Q: What does HSE06+D3(BJ) give for a sheet of AlB7N4P4 in Cm (1 layer)?
A: The theoretical bandgap is 0.00 eV.

Task: estimate the PBEsol+D3 result for a (100) film of AlGaBaTe4 (film thickness ~8 Å, plane indexed on the ordered lattice).
Answer: theoretical bandgap 1.61 eV

Task: estimate the HSE06+D3(BJ) result for a sheet of trigonal PbLa2I2 in No. 164 (2-layer-thick film).
Answer: theoretical bandgap 0.54 eV

Q: What does hybrid DFT (HSE06) give for tetragonal HgRb2O2 in No. 139?
A: The theoretical bandgap is 3.57 eV.

Q: What does hybrid DFT (HSE06) give for a (100) film of Zn8Ir (around 8 Å thick, {110} surface in the parent cubic setting, substitutional Cd on the outermost Zn sites)?
A: The theoretical bandgap is 0.00 eV.

Task: estimate the MS-B86bl result for monoclinic CrW5 in No. 12.
Answer: theoretical bandgap 0.00 eV

Task: estimate the hybrid DFT (HSE06) result for the (100) surface plane of monoclinic CSi7 in No. 12 (11.2 Å thick).
Answer: theoretical bandgap 0.00 eV

Q: What does r²SCAN+rVV10 give for the (0001) surface of Co2GaGe2 in P-3m1 (4.7 Å film)?
A: The theoretical bandgap is 0.00 eV.

Task: estimate the HISS result for monoclinic VTi2Se6 in No. 12.
Answer: theoretical bandgap 0.00 eV

Q: What does DFT (LDA) give for tetragonal SnPb3Se4 in No. 139?
A: The theoretical bandgap is 0.00 eV.

Q: What does hybrid DFT (HSE06) give for the (10-10) surface plane of hexagonal Ti3Zr3GeSi2 in No. 189 (6.1 Å thick)?
A: The theoretical bandgap is 0.00 eV.

Q: What does hybrid DFT (HSE06) give for a (100) film of Ta6Nb (about 10 Å thick ({210} on the underlying cubic axes), with V for the outermost Ta)?
A: The theoretical bandgap is 0.00 eV.

Task: estimate the hybrid DFT (HSE06) result for the (101) surface plane of tetragonal PdSr2 in No. 140 (7.6 Å thick).
Answer: theoretical bandgap 0.00 eV

Q: What does hybrid DFT (HSE06) give for the (11-20) surface plane of rhombohedral Al5Ni2Rh2Ir in No. 160 (4.2 Å thick)?
A: The theoretical bandgap is 0.00 eV.

Measurements on bulk RhGe4 (hexagonal, P3121) find a band gap of 0 eV (a metal, no gap).
Q: What does hybrid DFT (HSE06) give for the (10-10) surface plane of trigonal RhGe4 in No. 152 (14.3 Å thick)?
A: The theoretical bandgap is 0.00 eV.

Q: What does hybrid DFT (HSE06) give for the (11-20) surface plane of rhombohedral SnGe4SSe4 in No. 160 (5.9 Å thick)?
A: The theoretical bandgap is 1.29 eV.

Q: What does rev-vdW-DF2 give for the (110) surface plane of cubic BaSiF6 in No. 225 (15.1 Å thick)?
A: The theoretical bandgap is 4.57 eV.

Task: estimate the sX-LDA result for tetragonal Ag2SiAs2 in No. 122.
Answer: theoretical bandgap 0.52 eV

Task: estimate the hybrid DFT (HSE06) result for the (110) surface plane of tetragonal GaIr4Sc5 in No. 123 (6.8 Å thick).
Answer: theoretical bandgap 0.00 eV

Q: What does HISS give for the (110) surface plane of tetragonal CdZr in No. 129 (6.5 Å thick)?
A: The theoretical bandgap is 0.00 eV.

Q: What does rMS-RPBEl give for the (100) surface plane of monoclinic Mg2B in No. 12 (10.8 Å thick)?
A: The theoretical bandgap is 0.00 eV.

Task: estimate the PBEsol+D3(BJ) result for In2GaP2Sb in I-4m2.
Answer: theoretical bandgap 0.00 eV

Q: What does GAM give for the (11-20) surface plane of rhombohedral Ga5PAs3Sb in No. 160 (8.1 Å thick)?
A: The theoretical bandgap is 1.14 eV.

Q: What does hybrid DFT (HSE06) give for SrCeN2 in R-3m?
A: The theoretical bandgap is 2.12 eV.

Task: estimate the hybrid DFT (HSE06) result for the (100) surface of CoAu2Zn5 in I4/mmm (3.9 Å film).
Answer: theoretical bandgap 0.00 eV

Task: estimate the EV93 result for the (001) surface plane of cubic PtGeTe in No. 198 (12.5 Å thick).
Answer: theoretical bandgap 0.00 eV

Q: What does HSE12 give for the (110) surface of WMo9 in P4/mmm (6.6 Å film)?
A: The theoretical bandgap is 0.00 eV.

Q: What does MGGAC give for the (100) surface plane of monoclinic Sn6AuPdSb2 in No. 5 (11.6 Å thick)?
A: The theoretical bandgap is 0.00 eV.

Q: What does DFT-PBEsol give for monoclinic Zn2CdMg3Te6 in No. 8?
A: The theoretical bandgap is 1.03 eV.

Q: What does hybrid DFT (HSE06) give for the (11-20) surface plane of rhombohedral Hg3MgTe4 in No. 160 (9.2 Å thick)?
A: The theoretical bandgap is 1.65 eV.

Q: What does DFT (r2SCAN) give for orthorhombic RbKAsOF5 in No. 44?
A: The theoretical bandgap is 4.04 eV.

Q: What does DFT (r2SCAN) give for the (100) surface plane of tetragonal Co2RhFe in No. 119 (7.2 Å thick)?
A: The theoretical bandgap is 0.00 eV.